{"compound": "pyrochlore Sc2Si2O7", "space_group": "Fd-3m", "method": "rigid-ion Morse (force field)", "minimum optical phonon frequency ω_min at the Γ point (imaginary modes negative) [1/cm]": -82.62}
{"compound": "Ag2 Ge1 Na2 Sn1", "space_group": "No. 187", "method": "PBEsol+SOC", "remark": "without LO-TO splitting", "top zone-centre optical mode [1/cm]": 225}
{"compound": "Na2AlNiO4", "space_group": "P2/m", "system": "at 2 GPa", "method": "MACE-MPA-0+D3(BJ) (machine-learned potential)", "remark": "not the ground state", "mean atomic volume [Å³ per atom]": 10}
{"compound": "Mn3 Sn1", "space_group": "No. 194", "method": "MACE-MPA-0 (machine-learned potential)", "mean atomic volume [Å³ per atom]": 14}
{"compound": "B3 Ba1 Li1 N6 Pb3", "space_group": "No. 166", "method": "PET-MAD-S 1.6 (machine-learned potential)", "VRH shear modulus G [GPa]": 28.71, "Young's modulus (Voigt–Reuss–Hill average) [GPa]": 76.67, "elastic stiffness constant C11 [GPa]": 116.2, "elastic stiffness constant C12 [GPa]": 56.24, "elastic stiffness constant C13 [GPa]": 56.16, "elastic stiffness constant C33 [GPa]": 130.3}
{"compound": "Ge1 Mn4 Si1 W2", "space_group": "No. 123", "method": "hybrid DFT (HSE06)", "B_0 [GPa]": 284}
{"compound": "ScPd3B", "space_group": "Pm-3m", "method": "HISS", "DOS near E_F (about ±0.2 eV) [states/eV per atom]": 0.469, "VRH shear modulus G [GPa]": 13.72, "Young's modulus (Voigt–Reuss–Hill average) [GPa]": 40.07, "elastic stiffness constant C11 [GPa]": 248.0, "elastic stiffness constant C12 [GPa]": 128.4, "elastic stiffness constant C44 [GPa]": 1.57}
{"compound": "Fe1 Ge1 Ni6", "space_group": "No. 123", "system": "-0.8% uniaxial strain along [001]", "method": "DFT (PBEsol)", "magnetization M [μ_B/atom]": 0.7}